Calculated properties

A neutral Na-on-Ni antisite defect in Na2NiO2 (P-3m1) (35-atom simulation cell) was studied in DFT (PBEsol) (remark: doubtful: the moment doesn't fit the electron count, so bands are partly filled on this k-mesh), where its net μ_spin per cell equals 6.514 μB and its largest atomic spin magnetic moment equals 0.794 μB. alpha-cristobalite-like CO2 was studied in HSE06@PBE, where its calculated E_g (direct) equals 9.185 eV. MgSn2O5 (Cmcm) was studied in HSE06@PBE, where its calculated E_g (direct) equals 3.699 eV. Within DFT (PBE), the (010) surface of Mo3WSi8 (Immm) (7.9 Å thick) is found to have a workfunction of 4.44 eV. A neutral S-on-Se antisite defect (site 4 of 4) in WSSe (P3m1) (36-atom simulation cell) was studied in PBE+D3(BJ), where its average outward displacement of the defect's nearest neighbors equals -0.030 Å and its maximum host-atom displacement equals 0.031 Å. Within rev-vdW-DF2, GeBiSbTe4 (R3m) is found to have a c13 of 22.61 GPa, a c33 of 42.19 GPa and a c44 of 28.28 GPa. A neutral Y-on-Nb antisite defect in YNbO4 (P2/c) (24-atom host supercell, chemical potentials taken from the elemental phases) was studied in DFT (PBE) (remark: doubtful: it includes the strain energy of another functional's geometry), where its E_form equals 3.68 eV. SnGe9 (Cm) was studied in DFT (r2SCAN), where its lattice constant a equals 7.067 Å, its length of lattice vector b equals 4.080 Å and its c lattice constant equals 16.83 Å. Within PET-MAD-S 1.6 (machine-learned potential), MgZn3Si4N8 (P1) is found to have a V/N of 10.4 Å^3/atom. NbWS2Se2 (Pmm2) was studied in PBE+D3(BJ), where its lattice constant a equals 3.284 Å, its length of lattice vector b equals 12.29 Å, its c lattice constant equals 5.696 Å, its crystal density equals 7.204 g cm⁻³, its mean nearest-neighbour distance equals 2.483 Å and its average distance d_avg from W to the 6 nearest atoms equals 2.481 Å. Within vdW-DF-cx, TiGe2O6 (C222) is found to have a highest phonon frequency at q = 0 for the cell used in the calculation of 992.9 cm⁻¹. A freestanding sheet of monoclinic InSe (C2/m) (2 ML) was studied in PET-MAD-S 1.6+D3(BJ) (machine-learned potential), where its cleaving energy equals 0.44 J m-2. Within MS2, the (110) surface of monoclinic NaOH (P2_1/m) (9.4 Å thick) (remark: doubtful: it includes the strain energy of another functional's geometry) is found to have a surface energy σ of 0.22 J m-2. Within PET-OMAD-S (machine-learned potential), PdTaNbSe6 (Cm) (remark: doubtful: it includes the strain energy of another functional's geometry) is found to have a heat of formation of -0.71 eV/atom. Within DFT (PBE), GaAlAs2 (R3m) is found to have a lattice constant a of 4.069 Å and a c lattice constant of 39.81 Å. Zn2CdF2Br4 (I4/mmm) was studied in DFT (PBEsol) (remark: doubtful: the cell and its end members may not have kept one structure), where its Cd3F2Br4–Zn3F2Br4 mixing energy (I4/mmm endmembers as reference) equals -10.71 meV per atom.